perovskite SrZrO3, (111) film at -2% biaxial strain, space group P21/c | r2SCAN+rVV10 (remark: not checked against measurements) | share of O in the valence band edge 0.95 | share of Zr in the conduction band edge 0.83 | share of Sr in the conduction band edge 0.10 | share of O in the conduction band edge 0.07
rutile-phase TiO2 containing 2 Dy in place of Ti and 1 vacant O site per 8 formula units, stress-free orthorhombic cell (Imm2), most stable ordering examined | r2SCAN+rVV10 (remark: not checked against measurements; 4f levels left out) | share of O in the valence band edge 0.99 | share of Ti in the conduction band edge 0.93 | share of O in the conduction band edge 0.06
SrCeO3 perovskite, space group 62 (Pnma), zero-stress equilibrium geometry | r2SCAN+rVV10 (remark: not checked against measurements) | share of O in the valence band edge 0.71 | share of Ce in the valence band edge 0.27 | share of Ce in the conduction band edge 1
rutile-phase TiO2 containing 2 Er in place of Ti and 1 vacant O site per 8 formula units, stress-free orthorhombic cell (Imm2), most stable ordering examined | r2SCAN+rVV10 (remark: not checked against measurements; 4f levels left out) | share of O in the valence band edge 0.98 | share of Ti in the conduction band edge 0.93 | share of O in the conduction band edge 0.06